[r2SCAN meta-GGA] N replacing one Si atom near the interface of the Si4O5N2/Si(001) stack after H addition, at a depth of 2.1 Å in the Si from interface 1 (remark: one site in one model; includes a wider rearrangement of the stack; the passivant doesn't stay bonded at the defect; not checked against measurements): energy gained on binding H from an interstitial site 5.5 Å deep in the Si (positive if bound), with E_F at the Si valence-band maximum = 1.40 eV, binding energy relative to interstitial H at a depth of 5.5 Å in the Si (positive if bound) with the Fermi level at Si midgap = 2.16 eV, energy cost of moving the bound H to an interstitial site 5.5 Å into the Si when the Fermi level lies at the Si conduction band minimum (CBM) = 2.54 eV